* CrNb2Hf2N5 (R3m), -4.5% (0001) biaxial strain, out-of-plane dimension fixed: PBEsol mean distance to the nearest neighbour 2.102 Å, shortest distance from Hf to its first shell of neighbours 2.140 Å, longest distance from Hf to its first shell of neighbours 2.146 Å